{"compound": "monoclinic hafnium oxide", "space_group": "P21/c", "system": "Au_{Hf} center, spin state with total moment 1 μB for defect charge 0 and 0 μB for defect charge -1", "method": "r2SCAN meta-GGA", "remark": "one charge is never the lowest (negative U); the host also self-traps holes; such energies were too low in their lab check", "vertical photoionization energy (hole release from charge 0) [eV]": 1.71}